amorphous InGaZnO4 of low density (4.75 g/cm³), O atom (bonded to 3 In; 2.42 Å from the defect) at two interstitial H from a split H2 (charge 0; as one H on metal and a hydroxyl; the metals nearest to either H are Zn at 1.9 Å, In at 1.9 Å, Ga at 2.4 Å, In at 2.5 Å and Zn at 3.2 Å) / r²SCAN (remark: such values missed their lab check; a learned potential made the glass) / ¹⁷O quadrupolar coupling constant C_Q 5.69 MHz / η (EFG) 0.69
rutile tin(IV) oxide, Fe at the Sn position (FeSn), M_tot = 3 μ_B at q = +1, M_tot = 4 μ_B at q = 0 / HSE06 (remark: a lower electronic state was found; such barriers missed their lab check, and real ones can be far lower) / Marcus barrier for electron capture in charge state +1 0.62 eV / classical barrier to hole trapping by the defect in charge state 0, from configuration-coordinate curves 0.01 eV / Marcus activation energy for hole capture by the defect in charge state 0 0.02 eV
ordered AlSb0.5As0.5 (P-4m2, #115), interstitial C (C_i), ordered phase of the alloy, optimal growth conditions for incorporation, C chemical potential 0 eV relative to its elemental reference / r2SCAN+rVV10 with HSE06 band edges (remark: a lower state may be missing; not checked against measurements) / formation energy in the +2 charge state with the Fermi level at the valence band maximum 3.76 eV / formation energy in the +1 charge state with the Fermi level at the valence band maximum 3.43 eV / formation energy in the 0 charge state with the Fermi level at the valence band maximum 3.69 eV / formation energy in the -1 charge state with the Fermi level at the valence band maximum 4.68 eV / formation energy in the -2 charge state with the Fermi level at the valence band maximum 6.20 eV / defect formation energy E^f for a mid-gap Fermi level 3.69 eV
In_Al in RuAl(110) (Al/Ru-terminated, site depth 4.2 Å) / BEEF-vdW on rescaled rev-vdW-DF2 geometries (remark: the same calculation in rev-vdW-DF2 missed its lab check on pure metals) / ΔE_sub (In from InH3(g) − 3/2 H2(g), Al to Al(s)) 0.13 eV
β-trisilicon tetranitride (P63/m, #176), Ge–vacancy defect pair (GeSi–VN), most stable geometry for each charge state / HSE06 (remark: the supercell may bias an open shell's anisotropy; its two charges lie on unlike sites or axes; not checked against measurements) / defect level E(+1/0) − E_v, hydrostatic strain with ΔV/V₀ = -1.5% 2.691 eV / defect level E(+1/0) − E_v, hydrostatic strain with ΔV/V₀ = +1.5% 2.726 eV / (+1/0) charge transition level above the VBM at -2% biaxial strain in the (001) plane 2.394 eV / defect level E(+1/0) − E_v in the most stable orientation, uniaxially stressed along [100] to -1% strain 2.676 eV / defect level E(+1/0) − E_v in the most stable orientation, uniaxially stressed along [100] to +1% strain 2.704 eV
interstitial O near the a-HfO2/a-InGa3Zn2O8 interface, 1.1 Å into the amorphous InGa3Zn2O8 from interface 1, bonded to 1 Hf + 1 O at charge +2, bonded to 1 Ga + 1 Hf + 1 In at charge -2, Fermi level at the VBM of amorphous InGa3Zn2O8, against O2 molecules / HSE06 (remark: one site in one model; includes a wider rearrangement of the stack; not converged with the cell's size; not checked against measurements) / formation energy of the defect with charge q = -1 3.22 eV / formation energy of the defect with charge q = -2 4.37 eV
hafnium(III) nitride (Fm-3m, #225), Rh diffusing by the vacancy mechanism, substitutional on the Hf site, paired with a Hf vacancy, chemical potentials limited by the elemental phases or spontaneous vacancy formation, competing compounds neglected / PBEsol on r2SCAN geometries (remark: the same calculation in r2SCAN missed its lab check; diffusion in real samples may be far faster) / Hf-rich activation energy for diffusion via equilibrium vacancies 4.77 eV / N-rich activation energy for diffusion via equilibrium vacancies 2.87 eV
aqueous oxidation of the Si-H bond of Si(CH3)3-H (a cluster model of hydrogen-rich SiC or SiCO) by H2O2, one-step oxidation pathway at c_etchant = 1 M, model with 3 additional explicit H₂O / ωB97M-V/C-PCM//B3LYP-D4 (remark: this method missed its lab check; probably too high, as this functional overestimates saddles with a long O-O bond) / ΔG(separated reactants → TS) at 25 °C with Si–O/H–O forming, Si–H/O–O breaking and 4 H transferring 169.1 kJ/mol